DFT results

Formula & Symmetry & System & Functional & Remark & Result \\
\hline
Ge2Se3S & Cm & - & r2SCAN and r2SCAN+rVV10 & - & highest polar longitudinal optical phonon frequency 415 1/cm \\
triclinic La2SiO4(CO3) & P-1 & electron transport & r2SCAN + spin-orbit coupling & The electrons are so heavy that they may hop rather than move in bands, which the calculation assumes & maximum PF/τ at 300 K 2.7 ×10¹⁰ W/(m K² s); maximum PF/τ at 600 K 2.8 ×10¹⁰ W/(m K² s); maximum PF/τ at 900 K 2.6 ×10¹⁰ W/(m K² s) \\
quadruple perovskite DyCu3Fe4O12 & - & - & r2SCAN+U & - & per-axis rms displacement of Dy atoms from equilibrium at 298 K 0.089 Å; per-axis rms displacement of Cu atoms from equilibrium at 298 K 0.060 Å; per-axis rms displacement of Fe atoms from equilibrium at 298 K 0.062 Å; per-axis rms displacement of O atoms from equilibrium at 298 K 0.074 Å \\
monoclinic Al3BN4 & Cm & electron transport & r2SCAN + spin-orbit coupling & - & thermoelectric power (TEP) at 600 K with doping of 1e+18 per cubic centimetre -519 μV K⁻¹; thermoelectric power (TEP) at 600 K with doping of 1e+19 per cubic centimetre -324 μV K⁻¹; thermoelectric power (TEP) at 600 K with doping of 1e+20 per cubic centimetre -161 μV K⁻¹; thermoelectric power (TEP) at 600 K with doping of 1e+21 per cubic centimetre -77 μV K⁻¹ \\
orthorhombic K3SbS4 & - & - & r2SCAN+rVV10 & - & highest phonon frequency ω_max 388 1/cm; highest LO phonon frequency at Γ 388 1/cm; average phonon frequency 166 1/cm; first-moment Debye temperature 318 K; largest gap in the vibrational density of states (VDOS) 125 1/cm; phonon zero-point energy EZP 30.8 meV atom⁻¹ \\
orthorhombic HfAu3 intermetallic & Pmmn & - & PBEsol + spin-orbit coupling & - & superconducting transition temperature for μ* = 0.10 0.20 K; superconducting transition temperature for μ* = 0.16 0.00 K \\
TlPrTe2 & R-3m & - & r2SCAN + spin-orbit coupling & The undoped crystal's own electrons and holes change the coefficient by 10 μV/K or more up to 10¹⁸ per cm³ at 900 K, and the second set's often at heavier doping and lower temperature too. Those values hang on the gap, and on giving electrons and holes the same relaxation time. r2SCAN usually makes a gap too narrow. In the DFT code and without spin-orbit coupling, HSE06 gives these bands a gap of 0.95 eV & Seebeck coefficient at zero doping and 600 K with 1/τ(E) ∝ DOS(E) 538 μV K⁻¹; Seebeck coefficient at zero doping and 900 K with 1/τ(E) ∝ DOS(E) 355 μV K⁻¹ \\
cubic Hf6Pd7Al16 intermetallic & Fm-3m & - & DFT (r2SCAN) & - & average linear TEC at T = 100 K 5.5 ppm/°C; average linear TEC at T = 200 K 8.6 ppm/°C; average linear TEC at T = 300 K 9.6 ppm/°C; average linear TEC at T = 400 K 10.0 ppm/°C; average linear TEC at T = 500 K 10.2 ppm/°C; average linear TEC at T = 700 K 10.4 ppm/°C \\